{"compound": "cuprite Cu₂O", "system": "Na substituting for Cu paired with Mg substituting for Cu, charge +1, atom: Cu with 2 O at 1.98 to 1.99 Å, 1 Cu at 2.37 Å and 1 Na at 2.57 Å, 2.6 Å from the defect", "method": "r2SCAN ΔSCF", "remark": "such values missed their lab check, which had only other elements", "Cu 2p core-electron binding energy shift (ΔCEBE) relative to the pristine lattice [eV]": 0.27, "initial-state term of ΔEB(Cu 2p) (defective minus perfect crystal) [eV]": -0.17, "core-hole screening component of the copper 2p XPS chemical shift vs. the defect-free crystal [eV]": 0.44}